First-principles data

* amorphous InGaZnO4 quenched at 3 K/ps, In atom (with a share of the trapped electrons; neighbours O at 2.10, 2.21, 2.22 and 2.24 Å; nearest metal In at 2.80 Å; 4.08 Å from the defect) at interstitial H (charge -1; as a hydroxyl; nearest metals Ga at 2.4 Å, Ga at 2.5 Å, Zn at 2.5 Å, Ga at 2.6 Å and In at 2.7 Å): r2SCAN ΔSCF (remark: not checked against measurements; a learned potential made the glass; metals trap two of the electrons, and in HSE06 such forms are almost never as stable as charge +1; includes a lasting rearrangement of the glass; without the cell's charged background, about 0.2 eV higher per unit of positive charge) core-level In 3d binding-energy shift (relative to its element's mean in the defect-free film) -0.14 eV
* amorphous In-Ga-O with In:Ga = 2:1, In atom (neighbours O at 2.09, 2.12, 2.17, 2.18, 2.19 and 2.26 Å; nearest metal Ga at 2.87 Å; 2.56 Å from the defect) at interstitial H (charge +1; as a hydroxyl; nearest metals In at 2.6 Å, In at 2.6 Å, In at 2.9 Å, In at 3.2 Å and Ga at 3.4 Å): HSE06 ΔSCF on r2SCAN geometries (remark: not checked against measurements; a learned potential made the glass; without the cell's charged background, about 0.2 eV higher per unit of positive charge) core-level In 3d binding-energy shift (relative to its element's mean in the defect-free film) -0.22 eV
* In-Ga-Zn oxide (amorphous, 1:1:2 metal atomic ratio), In atom (neighbours O at 2.06, 2.12, 2.13, 2.13 and 2.27 Å; nearest metal Zn at 2.90 Å), no defects, quench #2: r2SCAN ΔSCF (remark: not checked against measurements; a learned potential made the glass) core-level In 3d binding-energy shift (relative to its element's mean in the defect-free film) -0.22 eV
* pseudomorphic In0.5Al0.5As on In0.5Ga0.5As(001), In atom (bonded to 4 As at 2.62 Å; 6.6 Å into the In0.5Al0.5As from the interface) in a stack: PBEsol ΔSCF on HSE06 geometries (remark: atoms' shifts narrowly missed their lab check; one small model of the interface; the alloy is an ordered stand-in; includes this model's interface dipole) core-level In 3d binding-energy shift (relative to the mean line inside the In0.5Ga0.5As) 0.08 eV, initial-state part of the In 3d shift (relative to the mean line inside the In0.5Ga0.5As) 0.04 eV, final-state (screening) part of the In 3d shift (relative to the mean line inside the In0.5Ga0.5As) 0.04 eV
* In-Ga-Zn oxide (amorphous, 1:4:1 metal atomic ratio), In atom (with a share of the trapped electrons; neighbours O at 2.11, 2.14, 2.15, 2.31 and 2.51 Å; nearest metal In at 2.92 Å; 2.91 Å from the defect) at interstitial H (charge -1; as a hydroxyl; nearest metals Ga at 2.4 Å, Zn at 2.6 Å, In at 2.8 Å, In at 2.9 Å and Ga at 3.2 Å): HSE06 ΔSCF on r2SCAN geometries (remark: not checked against measurements; a learned potential made the glass; metals trap two of the electrons, and in HSE06 such forms are almost never as stable as charge +1; without the cell's charged background, about 0.2 eV higher per unit of positive charge) core-level In 3d binding-energy shift (relative to its element's mean in the defect-free film) -0.70 eV
* amorphous HfO2 on an amorphous In3GaZn2O8 substrate, In atom (bonded to 5 O at 2.06 to 2.16 Å; 2.6 Å from the defect's centre; 3.2 Å into the amorphous In3GaZn2O8 from the interface) at N on O's site with added H (charge +2; 1.6 Å into the amorphous In3GaZn2O8 from the interface) in a stack: r2SCAN ΔSCF on HSE06 geometries (remark: atoms' shifts narrowly missed their lab check; one small model of the interface; includes a wider rearrangement of the stack; a lower structure may be missing) core-level In 3d binding-energy shift (relative to the mean line inside the amorphous In3GaZn2O8 without the defect) 0.30 eV
* amorphous In-Ga-Zn oxide (In:Ga:Zn = 1:3:2), In atom (neighbours O at 2.05, 2.10 and 2.20 Å; H at 1.79 and 1.99 Å; nearest metal Zn at 3.08 Å; 1.58 Å from the defect) at an O vacancy holding two H (charge 0; as two H on metals; the missing O was bonded to 2 In, 1 Ga and 1 Zn; nearest metals In at 1.6 Å, Ga at 1.8 Å, Zn at 2.7 Å, In at 3.3 Å and Ga at 3.8 Å): LAK ΔSCF on r2SCAN geometries (remark: not checked against measurements; a learned potential made the glass; the structure isn't a minimum in HSE06; includes a lasting rearrangement of the glass) core-level In 3d binding-energy shift (relative to its element's mean in the defect-free film) 0.22 eV
* amorphous In-Ga-Zn oxide (In:Ga:Zn = 1:3:6), In atom (with a share of the trapped electrons; neighbours O at 2.13, 2.14, 2.17 and 2.52 Å; nearest metal Ga at 2.73 Å; 2.66 Å from the defect) at interstitial H (charge -1; as a hydroxyl; nearest metals Ga at 2.4 Å, Zn at 2.6 Å, In at 2.7 Å, In at 2.7 Å and Zn at 3.0 Å): r2SCAN ΔSCF (remark: not checked against measurements; a learned potential made the glass; metals trap two of the electrons, and in HSE06 such forms are almost never as stable as charge +1; without the cell's charged background, about 0.2 eV higher per unit of positive charge) core-level In 3d binding-energy shift (relative to its element's mean in the defect-free film) -0.31 eV
* c-In2O3, Hf atom occupying an In lattice site, charge +1, on the In site with 6 O at 2.13 to 2.23 Å, atom: In with 6 O at 2.17 to 2.24 Å, 3.4 Å from the defect: HSE06 ΔSCF on r2SCAN geometries (remark: such values missed their lab check, which had only other elements) core-level In 3d binding-energy shift (relative to the same site in the perfect crystal) 0.46 eV, core-level In 3d binding-energy shift (relative to the mean over In's sites in the perfect crystal) 0.41 eV
* amorphous In-Zn oxide (In:Zn = 1:2), In atom (neighbours O at 2.06, 2.08, 2.17, 2.20 and 2.23 Å; nearest metal Zn at 2.90 Å), defect-free, quenched sample 2: HSE06 ΔSCF on r2SCAN geometries (remark: not checked against measurements; a learned potential made the glass) core-level In 3d binding-energy shift (relative to its element's mean in the defect-free film) 0.23 eV
* In-Ga-Zn oxide (amorphous, 3:2:1 metal atomic ratio), In atom (neighbours O at 2.01, 2.05, 2.10, 2.15, 2.40 and 2.63 Å; nearest metal Ga at 2.94 Å; 3.39 Å from the defect) at interstitial H (charge +1; as a hydroxyl; nearest metals Zn at 2.4 Å, Ga at 2.5 Å, In at 2.6 Å, In at 2.9 Å and Ga at 3.0 Å): HSE06 ΔSCF on r2SCAN geometries (remark: not checked against measurements; a learned potential made the glass; without the cell's charged background, about 0.2 eV higher per unit of positive charge) core-level In 3d binding-energy shift (relative to its element's mean in the defect-free film) 0.11 eV
* In-Ga-Zn oxide (amorphous, 2:1:2 metal atomic ratio), In atom (neighbours O at 2.10, 2.12, 2.20, 2.21, 2.24 and 2.35 Å; nearest metal In at 3.14 Å; 2.74 Å from the defect) at interstitial H (charge +1; as a hydroxyl; nearest metals In at 2.5 Å, Ga at 2.7 Å, In at 2.7 Å, In at 2.9 Å and Ga at 2.9 Å): LAK ΔSCF on r2SCAN geometries (remark: not checked against measurements; a learned potential made the glass; without the cell's charged background, about 0.2 eV higher per unit of positive charge) core-level In 3d binding-energy shift (relative to its element's mean in the defect-free film) 0.25 eV
* amorphous HfO2 on an amorphous InGaZnO4 substrate, In atom (bonded to 5 O at 2.07 to 2.28 Å; 5.5 Å into the amorphous InGaZnO4 from the interface) in a stack: r2SCAN ΔSCF on HSE06 geometries (remark: atoms' shifts narrowly missed their lab check; one small model of the interface) core-level In 3d binding-energy shift (relative to the mean line inside the amorphous InGaZnO4) 0.05 eV
* amorphous In-Zn-O with In:Zn = 1:5, In atom (with a share of the trapped electrons; neighbours O at 2.09, 2.18, 2.24 and 2.38 Å; nearest metal In at 2.80 Å; 2.05 Å from the defect) at an O vacancy holding one H (charge -1; as H on metal; the missing O was bonded to 3 In; nearest metals In at 2.1 Å, In at 2.1 Å, In at 2.3 Å, In at 3.5 Å and Zn at 3.5 Å): r2SCAN ΔSCF (remark: not checked against measurements; a learned potential made the glass; it may ionize in a larger cell; metals trap two of the electrons, and in HSE06 such forms are almost never as stable as charge +1; without the cell's charged background, about 0.2 eV higher per unit of positive charge) core-level In 3d binding-energy shift (relative to its element's mean in the defect-free film) -0.56 eV
* In-Ga-Zn oxide (amorphous, 3:1:2 metal atomic ratio), In atom (with a share of the trapped electrons; neighbours O at 2.11, 2.17 and 2.30 Å; nearest metal In at 2.82 Å; 3.38 Å from the defect) at interstitial H (charge -1; as a hydroxyl; nearest metals Zn at 2.2 Å, In at 2.5 Å, In at 2.7 Å, Ga at 3.3 Å and Ga at 3.3 Å): HSE06 ΔSCF on r2SCAN geometries (remark: not checked against measurements; a learned potential made the glass; the structure isn't a minimum in HSE06; it may ionize in a larger cell; metals trap two of the electrons, and in HSE06 such forms are almost never as stable as charge +1; includes a lasting rearrangement of the glass; without the cell's charged background, about 0.2 eV higher per unit of positive charge) core-level In 3d binding-energy shift (relative to its element's mean in the defect-free film) -0.03 eV
* In-Ga-Zn oxide (amorphous, 2:1:3 metal atomic ratio), In atom (with a share of the trapped electrons; neighbours O at 2.07, 2.19, 2.24 and 2.34 Å; nearest metal In at 2.98 Å; 3.42 Å from the defect) at an O vacancy holding one H (charge -1; as H on metal; the missing O was bonded to 2 In and 1 Zn; nearest metals Zn at 1.8 Å, In at 2.1 Å, In at 2.3 Å, In at 3.3 Å and In at 3.4 Å): r2SCAN ΔSCF (remark: not checked against measurements; a learned potential made the glass; metals trap two of the electrons, and in HSE06 such forms are almost never as stable as charge +1; includes a lasting rearrangement of the glass; without the cell's charged background, about 0.2 eV higher per unit of positive charge) core-level In 3d binding-energy shift (relative to its element's mean in the defect-free film) -0.37 eV
* In-Ga-Zn oxide (amorphous, 1:2:1 metal atomic ratio), In atom (with a share of the trapped electrons; neighbours O at 2.07, 2.15 and 2.27 Å; nearest metal Ga at 2.70 Å; 2.58 Å from the defect) at interstitial H (charge -1; as a hydroxyl; nearest metals In at 2.6 Å, Ga at 2.6 Å, In at 2.6 Å, Ga at 2.9 Å and Ga at 3.3 Å): r2SCAN ΔSCF (remark: not checked against measurements; a learned potential made the glass; metals trap two of the electrons, and in HSE06 such forms are almost never as stable as charge +1; includes a lasting rearrangement of the glass; without the cell's charged background, about 0.2 eV higher per unit of positive charge) core-level In 3d binding-energy shift (relative to its element's mean in the defect-free film) 0.06 eV
* Al2O3 on the In-terminated (001) face of InAs, In atom (bonded to 2 O at 2.05 to 2.10 Å and 2 As at 2.61 to 2.62 Å; 0.7 Å into the InAs from the interface) in a stack: HSE06 ΔSCF (remark: atoms' shifts narrowly missed their lab check; one small model of the interface) core-level In 3d binding-energy shift (relative to the mean line inside the InAs) 0.11 eV
* In-Ga-Zn oxide (amorphous, 10:1:1 metal atomic ratio), In atom (with a share of the trapped electrons; neighbours O at 2.17, 2.19, 2.20 and 2.39 Å; nearest metal In at 2.97 Å; 1.95 Å from the defect) at an O vacancy holding one H (charge -1; as H on metal; the missing O was bonded to 3 In and 1 Zn; nearest metals In at 1.7 Å, In at 2.0 Å, In at 2.3 Å, In at 3.5 Å and In at 3.9 Å): HSE06 ΔSCF on r2SCAN geometries (remark: not checked against measurements; a learned potential made the glass; it may ionize in a larger cell; metals trap two of the electrons, and in HSE06 such forms are almost never as stable as charge +1; without the cell's charged background, about 0.2 eV higher per unit of positive charge) core-level In 3d binding-energy shift (relative to its element's mean in the defect-free film) -0.76 eV
* amorphous In-Ga-Zn oxide (In:Ga:Zn = 5:1:3), In atom (neighbours O at 2.15, 2.25, 2.31, 2.38 and 2.43 Å; H at 1.85 Å; nearest metal Zn at 2.90 Å; 1.74 Å from the defect) at an O vacancy holding one H (charge -1; as H on metal; the missing O was bonded to 3 In and 1 Zn; nearest metals In at 1.7 Å, Zn at 2.1 Å, In at 2.5 Å, In at 2.6 Å and In at 3.4 Å): r2SCAN ΔSCF (remark: not checked against measurements; a learned potential made the glass; it may ionize in a larger cell; metals trap two of the electrons, and in HSE06 such forms are almost never as stable as charge +1; without the cell's charged background, about 0.2 eV higher per unit of positive charge) core-level In 3d binding-energy shift (relative to its element's mean in the defect-free film) 0.06 eV
* In-Ga-Zn oxide (amorphous, 1:1:4 metal atomic ratio), In atom (with a share of the trapped electrons; neighbours O at 2.16, 2.24 and 2.33 Å; nearest metal Zn at 2.65 Å; 4.11 Å from the defect) at an O vacancy holding one H (charge -1; as H on metal; the missing O was bonded to 1 Ga and 3 Zn; nearest metals Ga at 1.7 Å, Zn at 2.0 Å, Zn at 2.5 Å, Zn at 2.6 Å and Zn at 3.3 Å): r2SCAN ΔSCF (remark: not checked against measurements; a learned potential made the glass; it may ionize in a larger cell; metals trap two of the electrons, and in HSE06 such forms are almost never as stable as charge +1; includes a lasting rearrangement of the glass; without the cell's charged background, about 0.2 eV higher per unit of positive charge) core-level In 3d binding-energy shift (relative to its element's mean in the defect-free film) -0.31 eV
* amorphous Al2O3 on an amorphous In3GaZn2O8 substrate, In atom (bonded to 5 O at 2.06 to 2.33 Å; 2.2 Å from the defect's centre; 1.1 Å into the amorphous In3GaZn2O8 from the interface) at an O vacancy with added 2 H (charge +4; 0.3 Å into the amorphous In3GaZn2O8 from the interface) in a stack: PBEsol ΔSCF on HSE06 geometries (remark: atoms' shifts narrowly missed their lab check; one small model of the interface; includes a wider rearrangement of the stack; the passivant doesn't stay bonded at the defect; a lower structure may be missing) core-level In 3d binding-energy shift (relative to the same atom without the defect) 0.42 eV, initial-state part of the In 3d shift (relative to the same atom without the defect) 0.50 eV, final-state (screening) part of the In 3d shift (relative to the same atom without the defect) -0.08 eV
* amorphous In-Ga-Zn oxide (In:Ga:Zn = 4:2:3), In atom (neighbours O at 2.10, 2.18, 2.20, 2.24 and 2.27 Å; H at 1.87 Å; nearest metal In at 2.98 Å; 1.87 Å from the defect) at an O vacancy holding two H (charge 0; as two H on metals; the missing O was bonded to 3 In; nearest metals In at 1.9 Å, In at 2.2 Å, In at 2.3 Å, Zn at 2.9 Å and Zn at 3.2 Å): r2SCAN ΔSCF (remark: not checked against measurements; a learned potential made the glass) core-level In 3d binding-energy shift (relative to its element's mean in the defect-free film) -0.28 eV
* In-Ga-Zn oxide (amorphous, 3:1:1 metal atomic ratio), In atom (with a share of the trapped electrons; neighbours O at 2.16, 2.17, 2.23 and 2.28 Å; nearest metal In at 2.88 Å; 1.66 Å from the defect) at an O vacancy (charge 0; the missing O was bonded to 3 In; nearest metals In at 1.7 Å, In at 1.8 Å, In at 2.2 Å, In at 3.2 Å and Ga at 3.6 Å): r2SCAN ΔSCF (remark: not checked against measurements; a learned potential made the glass) core-level In 3d binding-energy shift (relative to its element's mean in the defect-free film) -0.31 eV
* diamond cubic Si (space group Fd-3m), In on Si's site next to interstitial Na, charge 0, atom: In with 4 Si at 2.45 to 2.61 Å and 1 Na at 2.59 Å, part of the defect: r2SCAN ΔSCF (remark: such values missed their lab check, which had only other elements; one k-point can split like atoms by about 0.3 eV) core-level In 3d binding-energy shift (relative to In on Si's site at charge -1) 0.58 eV, initial-state part of the In 3d shift (relative to In on Si's site at charge -1) 0.56 eV, final-state (screening) part of the In 3d shift (relative to In on Si's site at charge -1) 0.02 eV
* amorphous In-Ga-O with In:Ga = 1:1, In atom (with a share of the trapped electrons; neighbours O at 2.20, 2.21, 2.24, 2.40 and 2.54 Å; nearest metal Ga at 2.70 Å; 1.65 Å from the defect) at an O vacancy (charge 0; the missing O was bonded to 1 In and 2 Ga; nearest metals Ga at 1.6 Å, In at 1.6 Å, Ga at 2.7 Å, Ga at 3.0 Å and In at 3.2 Å): LAK ΔSCF on r2SCAN geometries (remark: not checked against measurements; a learned potential made the glass) core-level In 3d binding-energy shift (relative to its element's mean in the defect-free film) -0.42 eV
* amorphous In-Zn-O with In:Zn = 1:1, In atom (neighbours O at 2.02, 2.12, 2.13, 2.17 and 2.23 Å; nearest metal In at 3.22 Å; 2.8 Å from the defect) at interstitial H (charge +1; as a hydroxyl; nearest metals In at 2.6 Å, In at 2.6 Å, In at 2.7 Å, In at 2.8 Å and In at 2.8 Å): HSE06 ΔSCF on r2SCAN geometries (remark: not checked against measurements; a learned potential made the glass; includes a lasting rearrangement of the glass; without the cell's charged background, about 0.2 eV higher per unit of positive charge) core-level In 3d binding-energy shift (relative to its element's mean in the defect-free film) 0.26 eV
* In-Ga-Zn oxide (amorphous, 5:1:6 metal atomic ratio), In atom (neighbours O at 2.13, 2.19, 2.23, 2.26 and 2.32 Å; H at 1.87 Å; nearest metal In at 3.29 Å; 1.87 Å from the defect) at interstitial H (charge -1; as H on metal; nearest metals In at 1.9 Å, In at 1.9 Å, In at 2.8 Å, Zn at 3.0 Å and Zn at 3.2 Å): HSE06 ΔSCF on r2SCAN geometries (remark: not checked against measurements; a learned potential made the glass; usually not the lowest form at this charge; without the cell's charged background, about 0.2 eV higher per unit of positive charge) core-level In 3d binding-energy shift (relative to its element's mean in the defect-free film) 0.19 eV
* Al2O3/In0.5Ga0.5As(001) stack (cation-terminated substrate), In atom (bonded to 3 O at 2.08 to 2.29 Å and 2 As at 2.64 to 2.76 Å; 0.3 Å into the In0.5Ga0.5As from the interface) in a stack: HSE06 ΔSCF (remark: atoms' shifts narrowly missed their lab check; one small model of the interface; the alloy is an ordered stand-in) core-level In 3d binding-energy shift (relative to the mean line inside the In0.5Ga0.5As) 0.02 eV
* In-Ga-Zn oxide (amorphous, 2:2:1 metal atomic ratio), In atom (with a share of the trapped electrons; neighbours O at 2.16, 2.17, 2.26 and 2.27 Å; nearest metal In at 2.79 Å; 3.98 Å from the defect) at interstitial H (charge -1; as a hydroxyl; nearest metals Zn at 2.4 Å, Zn at 2.5 Å, In at 2.8 Å, In at 2.9 Å and In at 2.9 Å): LAK ΔSCF on r2SCAN geometries (remark: not checked against measurements; a learned potential made the glass; metals trap two of the electrons, and in HSE06 such forms are almost never as stable as charge +1; includes a lasting rearrangement of the glass; without the cell's charged background, about 0.2 eV higher per unit of positive charge) core-level In 3d binding-energy shift (relative to its element's mean in the defect-free film) -0.46 eV
* amorphous In-Ga-O with In:Ga = 1:5, In atom (with a share of the trapped electrons; neighbours O at 2.19, 2.24, 2.25 and 2.55 Å; nearest metal Ga at 2.64 Å; 3.01 Å from the defect) at interstitial H (charge -1; as a hydroxyl; nearest metals Ga at 2.5 Å, In at 2.5 Å, Ga at 2.5 Å, Ga at 2.8 Å and In at 2.9 Å): LAK ΔSCF on r2SCAN geometries (remark: not checked against measurements; a learned potential made the glass; metals trap two of the electrons, and in HSE06 such forms are almost never as stable as charge +1; without the cell's charged background, about 0.2 eV higher per unit of positive charge) core-level In 3d binding-energy shift (relative to its element's mean in the defect-free film) -0.41 eV
* amorphous In-Ga-Zn oxide (In:Ga:Zn = 2:1:1), In atom (with a share of the trapped electrons; neighbours O at 2.15, 2.19, 2.41, 2.41 and 2.47 Å; nearest metal In at 2.86 Å; 1.87 Å from the defect) at an O vacancy (charge 0; the missing O was bonded to 3 In and 1 Ga; nearest metals In at 1.5 Å, In at 1.9 Å, Ga at 2.4 Å, In at 2.8 Å and Zn at 3.2 Å): LAK ΔSCF on r2SCAN geometries (remark: not checked against measurements; a learned potential made the glass; includes a lasting rearrangement of the glass) core-level In 3d binding-energy shift (relative to its element's mean in the defect-free film) 0.11 eV